First-principles data

Si-O bond cleavage in SiF3-OB(OH)2 (a borosilicate glass cluster model) by F⁻ in aqueous solution, associative pathway, 3 additional explicit waters, etchant concentration 1 mol/L by ωB97M-V/C-PCM//B3LYP-D4 (remark: this method missed its lab check) => G_rel of the 4th TS (Si–O bond-breaking step, 25 °C, separated reactants as reference) -28.8 kJ mol⁻¹, ΔG(separated reactants → product complex) at 25 °C -50.5 kJ mol⁻¹
gaseous Ti(iPr)(OMe)3⁻, doublet, anion of: isopropyltrimethoxotitanium by ωB97X-D3(BJ) => ZPE 5.819 eV
amorphous InGaZnO4 of low density (4.75 g/cm³), 12 O atoms (those within 4 Å of the defect) at an O vacancy (charge 0; the missing O was bonded to 1 In, 1 Ga and 1 Zn; nearest metals In at 1.7 Å, Ga at 1.7 Å, Zn at 2.4 Å, Ga at 3.0 Å and Zn at 3.7 Å) by r2SCAN meta-GGA (remark: not checked against measurements; a learned potential made the glass) => initial-state ⟨E_B(defect) − E_B(no defect)⟩ for the O 1s level of the same atoms -0.02 eV
interstitial Cu in p-OSG (SiCOH), CH3/Si = 2/3, charge q = +1, E_F − E_VBM = E_g/2, mean of the per-cell minimum-energy sites by PBEsol on r2SCAN geometries (remark: not checked against measurements; the glass is a bond-switching model) => heat of solution relative to bulk Cu 2.34 eV, solution energy relative to a free copper atom -1.74 eV
an O vacancy in a stack of monoclinic ZrO2(010) between TiN(001) electrodes with 5.5 more O per nm², 6.7 Å from the electrode's outer plane at interface 1, in the monoclinic ZrO2, at a site bonded to 3 Zr, 9.2×10¹³ per cm² by r2SCAN meta-GGA (remark: one site in one model; a lone defect's would differ; not checked against measurements) => formation energy at the metal gate Fermi level, chemical potential from O2 molecules 5.64 eV, energy of O uptake by the electrode from this site onto an interior N site, the N relocating towards or into the interface (negative when downhill) 4.78 eV, energy change on transferring O from this site to a pre-existing N vacancy in the gate metal (negative if favorable) 0.79 eV, O transfer energy from this site to the nearer interface (negative = favourable) 3.72 eV
CaMgPb (Pnma), crystal structure from r2SCAN, cell edges b, a, c in order of increasing length by LAK (remark: its Fermi surface is small, so slight doping could change this greatly) => ballistic conductance per unit area across the (001) plane 0.0503 ×10¹⁵ S/m², ballistic conductance per unit area across the (100) plane 0.0363 ×10¹⁵ S/m², ballistic conductance per unit area across the (010) plane 0.0472 ×10¹⁵ S/m², ballistic conductance per unit area across the (110) plane 0.0456 ×10¹⁵ S/m², ballistic conductance per unit area across the (101) plane 0.0462 ×10¹⁵ S/m², ballistic conductance per unit area across the (011) plane 0.0470 ×10¹⁵ S/m²
dissociative attachment of an electron to the isolated 1:1 tetrahydrofuran adduct of InF3 to give the InF3⁻ anion and free THF, thf: tetrahydrofuran by r2SCAN-D4//ωB97X-D3(BJ) (remark: not checked against measurements) => 0 K thermochemical limit for the reaction -1.23 eV
wurtzite ZnO containing 66.7 at.% magnesium relative to total cations, stress-free, one Mg32Zn16O48 SQS, homogeneous ferroelectric reversal along the path through the layered-hexagonal nonpolar reference by DFT (PBEsol) (remark: not checked against measurements) => activation barrier for ferroelectric switching 19.3 meV per formula unit, end-point energy difference of the switching path (final minus initial) at fixed dopant arrangement -0.3 meV per formula unit
Si-substituted anatase TiO2 (2 Si on Ti sites per 8 formula units), one SQS realization, zero-stress geometry, s.g. C2/m by r2SCAN+rVV10 (remark: not checked against measurements) => effective number of nearest neighbors around Si 6, greatest distance of any Si atom from its ideal site 0.09 Å, greatest distance of any O atom from its ideal site 0.23 Å
gas-phase ion-pair dissociation e⁻ + AlH2(NiPr2) → AlH(NiPr2)⁺ + H⁻ + e⁻ by PBE0-D3(BJ)//ωB97X-D3(BJ) (remark: not checked against measurements) => 0 K thermochemical limit for the reaction 8.70 eV
amorphous indium gallium zinc oxide (In:Ga:Zn = 1:3:6 in atomic ratio) with interstitial hydrogen, defect charge +1, OH group bound through O to Ga, Zn and In at 2.01, 2.07 and 2.27 Å, respectively, next-nearest O at 1.61 Å from H by r2SCAN meta-GGA (remark: a learned potential made the glass; this method's wavenumbers just missed their lab check) => harmonic O–H bond-stretching wavenumber 2775 cm-1, O-H bond length 1.013 Å, Q_B(H) 0.62 e
4H-SiC (P63mc), P on C's site next to interstitial H, 4H polytype, charge 0, Cs symmetry, local vibrational mode: the highest of 3, mainly a stretch of Si-H by RPBE at r2SCAN's lattice => vibrational frequency in the harmonic approximation 1950 cm-1
WHOF3* on W(110) by rev-vdW-DF2 (remark: some starts fell apart, so it may be short-lived) => minimum W-W bond length between adsorbate and surface 2.60 Å, nearest surface W distance from adsorbate F 2.25 Å, nearest surface W distance from adsorbate H 1.87 Å, nearest surface W distance from adsorbate O 2.13 Å, longest W-F bond length in the adsorbate 1.99 Å, W–H bond distance in the adsorbate 1.84 Å
HfZrO4 (Pc), Cu on Hf's site, net spin 1 μB at charge -2 and 0 μB at charge -3 by HSE06 hybrid DFT => ΔQ (-2/-3) 4.50 amu^½ Å, peak atomic displacement for the -2/-3 charge-state pair 0.49 Å
zinc-blende gallium(III) antimonide, Al_Ga center, defect conc. 1E20/cm³, charge 0 by r2SCAN + T-matrix and Boltzmann transport (remark: this method missed its lab check) => phonon thermal conductivity at 200 K 50.1 W/mK, phonon thermal conductivity at 400 K 23.5 W/mK, phonon thermal conductivity at 600 K 14.5 W/mK
CF3C(O)O* on Cu(111) by r2SCAN+rVV10//rev-vdW-DF2 (remark: the same calculation in rev-vdW-DF2 missed its lab check) => E_form using H2O, CH4, HF and H2 gases as references 4.02 eV
monoclinic gallia, (Li_Ga + H_i) complex, charge -1, at a 4-fold site of Ga, Cs symmetry, atom: the defect's H, with 1 O as neighbours by r2SCAN meta-GGA => single-atom spring constant k_max along the stiffest direction with all other atoms clamped 47.0 eV/Å², middle eigenvalue of the on-site force-constant matrix with all other atoms held fixed 2.31 eV/Å², self-force constant along the softest principal axis with the rest of the lattice frozen 1.76 eV/Å², decrease in harmonic zero-point energy on replacing hydrogen with deuterium 89 meV
a-In–Ga–Zn–O with cation ratio In:Ga:Zn = 4:1:1, O atom (of a hydroxyl; neighbours Zn at 1.99 Å (which has 5 O), Ga at 2.07 Å (5 O), In at 2.24 Å (6 O); H at 1.025 Å; 1.03 Å from the defect) at interstitial H (charge +1; as a hydroxyl; nearest metals Zn at 2.3 Å, In at 2.6 Å, Ga at 2.7 Å, In at 2.7 Å and In at 2.9 Å) by LAK ΔSCF on r2SCAN geometries (remark: a learned potential made the glass; includes a lasting rearrangement of the glass; without the cell's charged background, about 0.2 eV higher per unit of positive charge) => O 1s core-level shift (CLS) from the mean O binding energy in the pristine film 0.99 eV
tetragonal (P42/nmc) Hf0.5Zr0.5O2:Sr with Sr at a cation-site fraction of 6.25% and compensating V_O at an O-site fraction of 3.12%, polar-phase (111) in-plane lattice, ε_∥ = +2%, this phase in its lowest-energy epitaxial orientation, single quasirandom Hf15Zr15Sr2O62 supercell by DFT (PBEsol) (remark: not checked against measurements; the tetragonal cell is distorted, and is tetragonal only on average) => smallest of the three pseudocubic lattice parameters 5.109 Å, intermediate pseudo-cubic cell parameter 5.174 Å, longest pseudocubic lattice parameter 5.178 Å
bare (001) surface of C54-TiSi2, C atom (bonded to 3 H and C) of intact adsorbed acetic acid, surface concentration Γ = 0.64 nm⁻² by r2SCAN on r2SCAN+rVV10 geometries (remark: the thin slab distorts; the surface is metastable, as it has a lower form) => initial-state Bader charge of C (no core hole) 0.00 e, Q_Bader of C (final state, incl. core-hole charge) -1.13 e, adsorbate Bader electron gain in the core-hole state (overstates charge transfer) 0.38
Y2MgGe2 (P4/mbm), after r2SCAN structural relaxation by HSE06 + Boltzmann transport with a constant mean free path (remark: not checked against measurements) => transverse ordinary magnetoresistance Δρ/ρ_0 (three-axis mean, B × mean free path = 100 T·nm) 2.3 %, transverse ordinary magnetoresistance Δρ/ρ_0 (three-axis mean, B × mean free path = 1000 T·nm) 64 %, relative resistivity change from orbital motion in a longitudinal magnetic field, averaged over three axes at Bℓ = 100 T nm 1.0 %, relative resistivity change from orbital motion in a longitudinal magnetic field, averaged over three axes at Bℓ = 1000 T nm 18 %
dehydrated a-SiO2 surface carrying free OH groups (1.4 per nm²) alongside strained, exposed Si atoms, O atom (bonded to C and Hf, and to Si of the surface; O-C 1.44 Å, O-Hf 2.14 Å, O-surface Si 1.75 Å) of intact adsorbed Hf(OMe)4, surface concentration Γ = 0.69 nm⁻² by r2SCAN ΔSCF on r2SCAN+rVV10 geometries (remark: not checked against measurements; one small patch, and a learned potential made the glass; the surface is metastable, as it has a lower form; at best metastable, as a reacted form is lower) => O 1s core-level shift with respect to O bound to C and Hf in gaseous hafnium tetramethoxide 2.50 eV, initial-state part of the O 1s shift (relative to O bonded to C and Hf in gaseous Hf(OMe)4) 3.03 eV, final-state (screening) part of the O 1s shift (relative to O bonded to C and Hf in gaseous Hf(OMe)4) -0.53 eV
CH3CH2C(O)CHCCC* on Ir(211) by rev-vdW-DF2 (remark: this method missed its lab check) => E_f [CH4(g)/H2O(g)/H2(g) reference] 6.53 eV
a-In–Ga–Zn–O with cation ratio In:Ga:Zn = 3:1:2, In atom (bonded to 6 O; 2.61 Å from the defect) at interstitial H (charge +1; as a hydroxyl; nearest metals In at 2.6 Å, In at 2.6 Å, In at 2.7 Å, In at 3.1 Å and In at 3.3 Å) by r2SCAN meta-GGA (remark: not checked against measurements; a learned potential made the glass; without the cell's charged background, about 0.2 eV higher per unit of positive charge; with the core hole its sign may differ) => In 1s BE shift (initial state only) vs. mean In BE of the defect-free film -0.11 eV, defect-induced initial-state shift in the In 1s binding energy of the same atom 0.29 eV
gas-phase dissociative ionization e⁻ + GaMe(Me-amd) → GaMe⁺ + Me-amd + 2 e⁻, Me-amd: N,N'-dimethylacetamidinato by ωB97M-V//ωB97X-D3(BJ) (remark: not checked against measurements) => 0 K thermochemical limit for the reaction 10.00 eV
the reaction Ti(CH3CH(CH3)O)4(NH)* → Ti(CH3CH(CH3)O)4* + NH* on N/Ti-terminated TiN(100) by harmonic transition-state theory on RPBE//rev-vdW-DF2 (remark: the barrier may be too low, as DFT didn't follow the whole path) => log10(k_1/s⁻¹), forward step, T = 200 °C -5.4, log10(k_1/s⁻¹), forward step, T = 300 °C -2.2, log10(k_1/s⁻¹), forward step, T = 400 °C -0.1, lg(k_rev/s⁻¹) at 300 °C, site-normalised, unit coverages 3.6
amorphous In-Ga oxide (In:Ga = 1:5), In atom (with a share of the trapped electrons; neighbours O at 2.15, 2.21, 2.21 and 2.56 Å; nearest metal Ga at 2.59 Å; 3.85 Å from the defect) at an O vacancy holding one H (charge -1; as H on metal; the missing O was bonded to 3 Ga; nearest metals Ga at 1.8 Å, Ga at 1.9 Å, Ga at 2.2 Å, Ga at 3.3 Å and Ga at 3.9 Å) by r2SCAN ΔSCF (remark: not checked against measurements; a learned potential made the glass; metals trap two of the electrons, and in HSE06 such forms are almost never as stable as charge +1; without the cell's charged background, about 0.2 eV higher per unit of positive charge) => In 3d core-level shift (CLS) from the mean In binding energy in the pristine film -0.43 eV
a regular Al-O bond near the interface of Al2O3 on As-terminated In0.5Ga0.5As(001), 1.0 Å into the amorphous Al2O3 from interface 1, the upper As-terminated (001) face of In0.5Ga0.5As against Al2O3, total charge 0, reaction: Al-O + HF → Al-F + H-O by r2SCAN+rVV10 + transition-state theory with a kT/h prefactor (remark: one path at one site in one model; the bonds that change differ from those named; not checked against measurements) => log10 of the zero-point-energy-corrected forward reaction frequency in Hz (s⁻¹) at 125 °C 0.0, log10 of the zero-point-energy-corrected forward reaction frequency in Hz (s⁻¹) at 400 °C 5.5, decadic logarithm of the ZPVE-corrected rate constant of the reverse reaction in s⁻¹ at 125 °C 3.8, decadic logarithm of the ZPVE-corrected rate constant of the reverse reaction in s⁻¹ at 400 °C 7.7
amorphous Al2O3 with 7.2 OH per nm², reaction C3H7O* + H2 → iPrOH + H* at a full inhibitor layer of isopropanol (bound by iPrOH + OH* → C3H7O* + H2O; 3.6 per nm²), 1.11 nm² cell, gas at 10 Pa by transition-state theory on ωB97M-V//r2SCAN+rVV10 (remark: r2SCAN+rVV10 missed its lab check on layers' densities and losses; one patch of a glass that a learned potential made; the slab has a lower form) => lg(r_net / s⁻¹) per site, competing pathways excluded, T = 150 °C -22.1, lg(r_net / s⁻¹) per site, competing pathways excluded, T = 250 °C -16.4, lg(r_net / s⁻¹) per site, competing pathways excluded, T = 350 °C -12.6, lg(r_net / s⁻¹) per site, competing pathways excluded, T = 450 °C -10.0
amorphous ZrF4, reaction Zr* + 4 F* + 2 Sn(acac)2(g) → Zr vacancy + ZrF2(acac)2(g) + 2 SnF(acac)(g) at a top Zr atom (originally bonded to 6 F), in-plane supercell area: 1.39 nm2 by rev-vdW-DF2//r2SCAN+rVV10 (remark: r2SCAN+rVV10 missed its lab check on which materials etch; one site of one small amorphous model) => energy of the overall reaction per atom removed 1.63 eV
gas-phase ligand exchange MoO2Br2 + Al(N(CH3)2)3 → MoO2(N(CH3)2)Br + Al(N(CH3)2)2Br by ωB97X-D3(BJ) => first reactant's reacting Mo–Br bond length 2.38 Å, Mo-Br Mayer BO (reacting bond, reactant 1) 1.03, first reactant's Hirshfeld charge on molybdenum 0.83 e, separation between the Al and N atoms of the second reactant's reacting bond 1.78 Å, Mayer bond order (MBO) of the reactive Al–N bond in the second reactant 1.11, net atomic charge of Al in the second reactant from Hirshfeld analysis 0.58 e
interstitial O at the Σ3 (111)[1-10] symmetric tilt grain boundary in bcc Mo, one O atom per 0.17 nm² of boundary, pulled along its normal at 0 K with the lateral lattice held, 30-site bicrystal 4.5 Å across at its narrowest with boundaries 14 Å apart, strain counted from the clean bicrystal's length, tension positive by r2SCAN meta-GGA => axial stress at an applied strain of 12% 13.5 GPa